First-principles data

DFT (LDA) predicts that HP-clinoenstatite magnesium metasilicate has an electron band mass of 0.42 m0.

DFT-PBEsol gives MoNbO₈Ti₂ [C222] (biaxial ε∥ = -3%, (001) plane) a calculated E_gap of 0.00 eV.

SevenNet-0 (machine-learned potential) predicts that CoPtRuTa [Pmmm] has a formation energy from the elements of -0.42 eV/atom.

DFT-r2SCAN predicts that Mg₂PbTe₄Zn [Pm] has a strong optical absorption onset E_onset at 10 μm⁻¹ of 2.228 eV, a reflectance at 589 nm of 30.86 %, a refractive index at 589 nm of 3.462, an imaginary refractive index (589 nm) of 0.343, a refractive index at 193 nm of 1.520 and an imaginary refractive index (193 nm) of 2.176.

DFT-r2SCAN predicts that Rh3Al [Pmmn] has an electronic density of states near the Fermi level (within about 0.2 eV) of 0.804 states/eV per atom.

DFT-r2SCAN predicts that Au₈HfTiZn₆ [Cmmm] (under uniaxial strain of -1.2% in the [100] direction) has an electronic density of states near the Fermi level (within about 0.4 eV) of 0.429 states/eV per atom, a strain energy Es of 0.369 meV atom⁻¹ and a uniaxial stress (tension positive) of -0.254 GPa.

r2SCAN+rVV10 predicts that ordered WTe₁.₂₅S₀.₇₅ [Cm] has a formation energy from the elements of -0.39 eV/atom.

DFT-HSE06 gives Cl₆FeKY [P312] a maximum site-projected spin moment of 3.665 μ_B.